When Sn on Zn's site in ZnTe (F-43m) (neutral, Sn relaxed off the site, like an interstitial beside a vacancy) is calculated with HSE06, the on-site force constant of Sn (softest direction) is 3.2 eV/Å², the on-site force constant of Sn (intermediate direction) is 7.0 eV/Å² and the on-site force constant of Sn (stiffest direction) is 7.0 eV/Å².